oxygen vacancy containing a single hydrogen atom, low-density amorphous InGaZnO4, 5.24 g/cc, site-averaged by HISS + transition-state theory with r2SCAN prefactors (remark: a learned potential made the glass; not checked against measurements) => log10 hopping rate [s⁻¹], easiest (lowest-Ea) H hop among metals, charge +1, 100 °C -5.6, log10 hopping rate [s⁻¹], easiest (lowest-Ea) H hop among metals, charge +1, 250 °C -0.2, log10 hopping rate [s⁻¹], easiest (lowest-Ea) H hop among metals, charge +1, 400 °C 2.8